Computed values

RbAcTe2 (space group P63/mmc) (on the lattice of CsAcTe2) was studied in r2SCAN+D4+SOC, where its calculated electronic band gap equals 2.04 eV.